At the r2SCAN meta-GGA level, Ti$_{3}$W [#11] shows a magnetic moment per atom of 0.00 μB/atom.